DFT results

| crystal | symmetry | system | method | mean outward relaxation of the nearest neighbours around the defect [Å] | maximum change in position of a host atom [Å] |
|---|---|---|---|---|---|
| WSiC2 | P63mc | neutral tungsten-site vacancy, calculated in a cell of 32 atoms | PBEsol | 0.096 | 0.108 |